Computed values

Task: estimate the MS2 result for the Cl_{S} defect (site 2 of 4) in hexagonal Mo1 S8 Sn2 W1 in P-6m2, No. 187 (Cl doping level: 12.5%).
Answer: net spin moment of the cell 0.919 μB and largest spin moment on one atom 0.647 μB

Task: estimate the PBEsol+SOC result for the V_{Mg}[0] defect (site 6 of 7) in monoclinic Mg7 O8 Zn1 in Cm, No. 8 (cell size N_atoms = 32).
Answer: net spin moment of the cell 2 μB, largest spin moment on one atom 0.470 μB and largest orbital moment on one atom, in size 0.003 μB

Task: estimate the TM result for the Cl_{i}[0] defect in tetragonal Al1 Cl1 H4 Na2 O4 in P4/nmm, No. 129 (cell size N_atoms = 48).
Answer: net spin moment of the cell 1 μB and largest spin moment on one atom 0.347 μB

Task: estimate the TM result for Ru substituting for Ag (4-fold site) in Ag6SiSO8 in I41/amd (1 in 12) (remark: doubtful: the moment doesn't fit the electron count, so bands are partly filled on this k-mesh).
Answer: net spin moment of the cell 2.572 μB and largest spin moment on one atom 2.129 μB

Q: What does mBEEF give for the V_{As}[0] defect (site 3 of 6) in trigonal Al4 As6 Ga1 In1 in P3m1, No. 156 (cell size N_atoms = 48) (remark: doubtful: the moment doesn't fit the electron count, so bands are partly filled on this k-mesh)?
A: The net spin moment of the cell is 0.778 μB and the largest spin moment on one atom is 0.053 μB.

Task: estimate the r2SCAN+D3(BJ) result for the C_{N} defect in tetragonal At1 N1 Th1 in P4/nmm, No. 129 (on 1 of 8 sublattice sites).
Answer: net spin moment of the cell 1 μB and largest spin moment on one atom 0.524 μB

Q: What does PBEsol give for the As_{Si} defect (site 2 of 5) in hexagonal Ge1 Si5 in P-6m2, No. 187 (on 1 of 40 sublattice sites) (remark: doubtful)?
A: The net spin moment of the cell is 0.236 μB and the largest spin moment on one atom is 0.012 μB.

Q: What does SOGGA give for the Cu_{Hf} defect in tetragonal hafnium silicate in I41/amd, No. 141 (on 1 of 8 sublattice sites) (remark: doubtful: the cell isn't fully relaxed)?
A: The net spin moment of the cell is 2.763 μB and the largest spin moment on one atom is 0.878 μB.

Q: What does B1WC give for the Co_{Ge} defect in stannite Cu2ZnGeTe4 (on 1 of 4 sublattice sites)?
A: The net spin moment of the cell is 1 μB and the largest spin moment on one atom is 1.894 μB.

Task: estimate the rev-vdW-DF2 result for the Ni_{Cr} defect in tetragonal Cr1 H5 Rb2 in P4/mmm, No. 123 (on 1 of 4 sublattice sites) (remark: not the ground state).
Answer: net spin moment of the cell 10 μB and largest spin moment on one atom 3.031 μB

Q: What does PBEsol give for the Au_{Sn} defect in ilmenite-type zinc metastannate in R-3, No. 148 (on 1 of 8 sublattice sites)?
A: The net spin moment of the cell is 1 μB and the largest spin moment on one atom is 0.331 μB.

Q: What does rVV10 give for the Sr_{Na} defect in trigonal H6 Na2 O6 Pt1 in P-3, No. 147 (Sr doping level: 16.7%)?
A: The net spin moment of the cell is 1 μB and the largest spin moment on one atom is 0.183 μB.

Task: estimate the LDA result for the Rh_{Sn} defect in orthorhombic strontium orthostannate in Cmce, No. 64 (on 1 of 4 sublattice sites).
Answer: net spin moment of the cell 1 μB and largest spin moment on one atom 0.575 μB

Task: estimate the r2SCAN+rVV10 result for the Mo_{Nb} defect in orthorhombic scandium niobate in Pnc2, No. 30 (on 1 of 4 sublattice sites).
Answer: net spin moment of the cell 1 μB and largest spin moment on one atom 0.557 μB

Q: What does PBEsol give for the In_{Sr} defect in cubic Ge1 O8 Sr6 in Fm-3m, No. 225 (In doping level: 8.33%) (remark: doubtful)?
A: The net spin moment of the cell is 0.108 μB and the largest spin moment on one atom is 0.024 μB.

Q: What does r2SCAN give for the V_{As}[0] defect in monoclinic As2 Ba1 O8 Ti1 in C2/m, No. 12 (cell size N_atoms = 36)?
A: The net spin moment of the cell is 1 μB and the largest spin moment on one atom is 0.307 μB.

Q: What does HSE06 give for the V_{Cu}[0] defect (6-fold site) in orthorhombic Cu2 Mg1 O4 in Imma, No. 74 (cell size N_atoms = 28) (remark: doubtful)?
A: The net spin moment of the cell is 7 μB and the largest spin moment on one atom is 0.942 μB.

Task: estimate the r2SCAN+D3(BJ)-ATM result for a neutral C vacancy (site 4 of 6) in HfTi3Si2C6 in P3m1 (48-atom cell) (remark: doubtful).
Answer: net spin moment of the cell 0.377 μB and largest spin moment on one atom 0.116 μB

Q: What does PBEsol give for the Mo_{Al} defect in CsCl-type iron monoaluminide (on 1 of 16 sublattice sites) (remark: doubtful)?
A: The net spin moment of the cell is 8.493 μB.

Task: estimate the r2SCAN result for the B_{Si} defect in monoclinic K3 Si1 Te3 in C2/m, No. 12 (on 1 of 4 sublattice sites).
Answer: net spin moment of the cell 1 μB and largest spin moment on one atom 0.176 μB

Task: estimate the HSE06 result for the Te_{Cl} defect in orthorhombic C1 Cl1 La2 N3 in Cmmm, No. 65 (on 1 of 4 sublattice sites) (remark: doubtful).
Answer: net spin moment of the cell 0.999 μB

Task: estimate the r2SCAN result for the Vac_{S}[0] defect (site 4 of 4) in orthorhombic S8 Sn1 V1 W2 in Imm2, No. 44 (cell size N_atoms = 24).
Answer: net spin moment of the cell 2.004 μB and largest spin moment on one atom 1.230 μB

Q: What does PBEsol give for Er substituting for Bi in tetragonal zircon BiVO4 in I41/amd (1 in 6)?
A: The net spin moment of the cell is 3 μB and the largest spin moment on one atom is 2.867 μB.

Q: What does PBEsol give for Br substituting for O in BaSc2O4 in I41/amd (1 in 16) (remark: doubtful: the moment doesn't fit the electron count, so bands are partly filled on this k-mesh)?
A: The net spin moment of the cell is 0.501 μB and the largest spin moment on one atom is 0.092 μB.

Task: estimate the r2SCAN+rVV10 result for the V_{Sc}[0] defect in orthorhombic Al1 Mn1 S4 Sc1 in Imma, No. 74 (cell size N_atoms = 28) (remark: doubtful).
Answer: net spin moment of the cell 0.014 μB and largest spin moment on one atom 4.051 μB

Task: estimate the MS-PBEl result for Y5ErO9 in P31m (middle pair).
Answer: net spin moment of the cell 6 μB and largest spin moment on one atom 2.892 μB

Q: What does r2SCAN give for P substituting for O in delafossite YCuO2 in R-3m (1 in 26)?
A: The net spin moment of the cell is 1 μB and the largest spin moment on one atom is 0.237 μB.

Task: estimate the SOGGA11 result for Na substituting for Ga in zinc-blende GaAs in F-43m (1 in 16) (remark: doubtful: the moment doesn't fit the electron count, so bands are partly filled on this k-mesh).
Answer: net spin moment of the cell 0.889 μB and largest spin moment on one atom 0.059 μB

Q: What does LDA give for the H_{O} defect (site 1 of 3) in monoclinic Bi2 O6 S1 in C2/c, No. 15 (H doping level: 2.78%)?
A: The net spin moment of the cell is 1 μB and the largest spin moment on one atom is 0.463 μB.

Task: estimate the PBEsol+U result for the V_{Ta}[0] defect in rhombohedral Fe1 Mg2 O6 Ta1 in R3, No. 146 (cell size N_atoms = 40) (remark: not the ground state).
Answer: net spin moment of the cell 15 μB and largest spin moment on one atom 4.245 μB

Q: What does r2SCAN give for the V_{Hf}[0] defect (18-fold site) in hexagonal Co12 Hf2 Si7 in P-6, No. 174 (cell size N_atoms = 42) (remark: doubtful: the moment doesn't fit the electron count, so bands are partly filled on this k-mesh)?
A: The net spin moment of the cell is 5.187 μB and the largest spin moment on one atom is 1.148 μB.

Task: estimate the r2SCAN+D3(BJ)-ATM result for the S_{As}[0] defect in monoclinic As1 K1 S3 in P21, No. 4 (cell size N_atoms = 30).
Answer: net spin moment of the cell 1 μB and largest spin moment on one atom 0.240 μB